formula  space group  functional  result
B<sub>2</sub>CaPd<sub>6</sub>PtSr<sub>2</sub>  #166  r²SCAN  mean Bader charge (Sr) 1.32 e; mean Bader charge (Ca) 1.41 e; mean Bader charge (Pd) -0.53 e; mean Bader charge (Pt) -1.11 e; mean Bader charge (B) 0.12 e
Gd3YO6  R-3  r²SCAN  bulk over shear modulus 2.42; longitudinal sound speed 5.62 km/s; transverse sound speed 2.90 km/s; mean sound speed 3.25 km/s; Debye temperature 387 K; minimum lattice thermal conductivity 1.0 W/(m K)